{"formula": "O vacancy close to the o-HfO₂(100)/a-SiO₂ heterointerface", "case": "0.3 Å deep in the o-phase HfO₂, relative to interface 1", "xc": "TASK", "remark": "one site in one model; includes a wider rearrangement of the stack; the same calculation in HSE06 missed its lab check", "defect charge transition energy (+2/0) above the valence band edge of orthorhombic HfO₂ [eV]": 3.66}